Computed values

1. LaYCoCu in No. 38: r2SCAN avg. Bader charge (La) 1.07 e, avg. Bader charge (Y) 1.45 e, avg. Bader charge (Co) -1.29 e, avg. Bader charge (Cu) -1.24 e
2. BiPO4 in Pmn21: r2SCAN avg. Bader charge (Bi) 2.15 e, avg. Bader charge (P) 3.86 e, avg. Bader charge (O) -1.50 e